Computed values

A (100)-oriented surface of titanium rhodium silicide (Ti₂RhSi₂) (No. 127) (12.2 Å thin film) was studied in r2SCAN meta-GGA, where its electronic density of states near the Fermi level (within about 0.2 eV) equals 0.528 states/eV per atom.
Pt5Cu4 (I4/mmm) was studied in PET-OMAD-S (machine-learned potential), where its mean atomic volume equals 13.5 Å³/atom.
A (0001)-oriented surface of intermetallic VRu₃ (No. 194) (6.3 Å thin film) was studied in PET-OMat-S (machine-learned potential), where its surface energy per unit area equals 2.21 J/m2.
Within r²SCAN+rVV10, manganese incorporated on the cadmium sublattice (MnCd) (site 1 of 5) in Cd₅HgS₃Se₃ (No. 156) (on 1 of 15 sublattice sites) is found to have a cell spin magnetic moment of 5 μ_B and a highest spin moment of any atom of 4.407 μ_B.
Within HSE06 hybrid DFT, a sheet of Hf3Zr2S4Se6 is found to have an electron affinity χ of 4.93 eV.
Within AM05, a (010)-oriented surface of intermetallic Ti₃Cu₂Al₄ (No. 12) (4.2 Å thin film) is found to have an electronic density of states near the Fermi level (within about 0.2 eV) of 1.017 states/eV per atom.
Within r2SCAN meta-GGA, iron incorporated on the vanadium sublattice (Fe_V) in zircon-type lutetium vanadate (No. 141) (on 1 of 6 sublattice sites) is found to have a cell spin magnetic moment of 3 μ_B and a highest spin moment of any atom of 2.192 μ_B.
intermetallic Sr₅Bi₃ (No. 193) was studied in DFT (PBEsol), where its electronic density of states near the Fermi level (within about 0.4 eV) equals 0.324 states/eV per atom.
Within N12, the (100) surface of Nb2Fe (I4/mmm) (4.7 Å film) (remark: doubtful: it includes the strain energy of another functional's geometry) is found to have a surface energy per unit area of 2.74 J/m2.
A neutral antimony-on-arsenic antisite (SbAs) (site 1 of 2) in Y₆Sb₂As₃Te (No. 2) (36-atom supercell) was studied in DFT-LDA, where its electronic density of states near the Fermi level (within about 0.4 eV) equals 0.226 states/eV per atom.
intermetallic MgAu₇Al₂ (No. 139) was studied in vdW-DF3-opt1, where its calculated VBM–CBM gap equals 0.00 eV.
Within DFT-LDA, a (112̄0)-oriented surface of calcium copper sulfide (CaCu₂S₂) (No. 164) (15.4 Å thin film) (remark: doubtful: it includes the strain energy of another functional's geometry) is found to have a surface energy per unit area of 0.76 J/m2.
Within r2SCAN meta-GGA, a film, in (101̄0) orientation, of Ti₃Nb₃GeSi₂ (about 12 Å thick, orientation given in the ordered crystal's axes, with tin in place of the outermost silicon) is found to have a WF of 4.37 eV.
Within r²SCAN+SOC, Y3Sc2Sb3 (P63/mcm) is found to have an electronic density of states near the Fermi level (within about 0.4 eV) of 0.768 states/eV per atom.
Mn₃FeCoPd₂Ni (No. 12) was studied in PBEsol+DMFT, where its largest local d moment surviving at long times in the paramagnet equals 3.766 μ_B and its largest instantaneous d-shell magnetic moment equals 3.877 μ_B.
Within HSE06 hybrid DFT, lithium incorporated on the copper sublattice (LiCu) (site 1 of 4) in intermetallic Mg₃Cu₈In (No. 8) (on 1 of 24 sublattice sites) (remark: doubtful: it includes the strain energy of another functional's geometry) is found to have a substitution energy E_sub of -0.10 eV.